Calculated properties

With LDA, we obtain for orthorhombic TiIr5 (Cmmm, orthorhombic) a density of states within about 0.4 eV of the Fermi energy of 0.831 states/eV per atom.